formula & space group & theory & result \\
\hline
Hf$_4$Co$_7$Si$_6$ & Im-3m & r²SCAN & electronic density of states N(E$_F$) with SO coupling 0.36 per eV per atom; E$_{coh}$ (SOC) 5.68 eV atom⁻¹ \\
Zr$_6$SnN & R-3 & r²SCAN & electronic density of states N(E$_F$) with SO coupling 0.51 per eV per atom \\